Simulation summary

formula & space group & case & method & remark & valence band maximum below the vacuum level [eV] & lab value \\
\hline
HgBiAs(11$\bar{2}$0) surface & P3m1, no. 156 & 4.1 Å thick film & r²SCAN+SOC & - & 4.57 & - \\
AgP$_2$VS$_6$ & - & free-standing 2D crystal & r²SCAN+D3(BJ)-ATM & not the ground state & 6.11 & - \\
ScNbO$_4$(010) surface & C2/c, no. 15 & 10.5 Å thick film & WC & doubtful: the cells may differ in a second way, such as a distortion that only some of them made, so their differences needn't come from the stated change & 6.43 & - \\
LiUN$_2$(001) surface & I4$_1$/amd, no. 141 & 13.8 Å thick film & r2SCAN meta-GGA & - & 1.97 & - \\
ThCs$_{2}$I$_{6}$ & P$\bar{3}$m1 & (0001) slab, 13.7 Å film & r²SCAN+D4 & - & 6.13 & - \\
ZrS$_2$ & - & (001) thin film, approximately 13 Å thick & GGA-PBEsol & - & 5.82 & - \\
ZnO(11$\bar{2}$0) surface & R3m, no. 160 & 6.4 Å thick film & HSE06 hybrid DFT & - & 6.89 & ZnO (P63mc): ionisation energy 7.82 eV (photothreshold) \\
CoSb2-type RhP$_2$(100) surface & - & 15.8 Å thick film & GGA-PBEsol & - & 5.28 & - \\
MgCdHgS$_3$ & - & (010) thin film, t$_{film}$ ≈ 8 Å, surface ∥ parent {100}_tet, Se replacing the outermost S & GGA-PBEsol & - & 5.56 & - \\
MnNiF$_6$(11$\bar{2}$0) surface & R$\bar{3}$, no. 148 & 12.4 Å thick film & HISS & - & 9.79 & - \\
Ba$_2$PbF$_6$(100) surface & Immm, no. 71 & 6.4 Å thick film & HSE06 hybrid DFT & - & 6.69 & - \\
ZnInPS & R3m & (11-20) surface, 4.0 Å film & r2SCAN meta-GGA & - & 5.93 & - \\
Ca$_2$ScBiO$_6$(010) surface & P2$_1$/c, no. 14 & 5.8 Å thick film & MS1 & - & 5.71 & - \\
ScAgF$_4$(110) surface & P2$_1$/c, no. 14 & 9.7 Å thick film & r²SCAN+D3(BJ) & - & 6.83 & - \\
CsHO(110) surface & Pnma, no. 62 & 9.2 Å thick film & r2SCAN meta-GGA & - & 3.98 & - \\
zincblende BP(110) surface & - & 9.6 Å thick film & r2SCAN meta-GGA & - & 5.77 & - \\
CaSb2F12 & P-1 & sheet, 2 layers & HISS+SOC & - & 13.52 & - \\
CsAlH$_2$(100) surface & Cmcm, no. 63 & 14.8 Å thick film & N12-SX & - & 2.42 & - \\
PbSnSSe & R-3m & (10-10) surface, 6.0 Å film & HSE06 hybrid DFT & - & 5.14 & - \\
monoclinic Sr$_2$ScSbO$_6$(010) surface & - & 11.4 Å thick film & GGA-PBEsol & - & 6.08 & - \\
Li$_3$BrI$_2$(100) surface & Imm2, no. 44 & 10.9 Å thick film & MGGAC & - & 7.25 & - \\
Y$_2$CuO$_4$(110) surface & Cmce, no. 64 & 9.8 Å thick film & HSE06 hybrid DFT & - & 5.27 & - \\
HfS$_2$ & - & free-standing 2D crystal & HISS & - & 7.50 & - \\
MgLa$_2$NbO$_6$(11$\bar{2}$0) surface & R$\bar{3}$, no. 148 & 11.4 Å thick film & r2SCAN meta-GGA & - & 3.43 & - \\